DFT results

Compound  Space group  Theory  CIELAB lightness L*  Redness (a*)  CIE 1976 b* coordinate  Chroma C*
NiRhSn4  I4/mcm, No. 140  r2SCAN  78  1  1  2
Sr2LaIn  P4mm, No. 99  r2SCAN  79  0.00  6  6
CaHf2N3  Immm  r2SCAN  53  5  -4  6
La3Si4  Cmcm, No. 63  r2SCAN  78  0.00  1  1
Zr6CoZn2  P-62m, No. 189  r2SCAN  80  1  2  2
Y6CoIn2  Fm-3m, No. 225  r2SCAN  76  0.00  8  8
ScZr2Rh  I4/mmm, No. 139  r2SCAN  79  0.00  5  5
Fe3NiB2  Fmm2  r2SCAN  78  0.00  0.00  0.00
Er5Si3C  P6_3/mcm, No. 193  r2SCAN  73  -6  0.00  6
YPdGa5  P4/mmm, No. 123  r2SCAN  84  -3  1  3
HfAu4Zn3  P4/mmm, No. 123  r2SCAN  81  0.00  3  3
BaSrCu2  P6_3mc, No. 186  r²SCAN+rVV10  82  4  16  16
Y2SnTe  R-3m, No. 166  r²SCAN+rVV10  68  0.00  3  3
CoCuSb2  P-3m1  r2SCAN  78  4  5  6
CaLa3Rh8  R3m, No. 160  r2SCAN  81  4  7  8
NiPdCuAl  I-4m2, No. 119  r2SCAN  80  4  0.00  4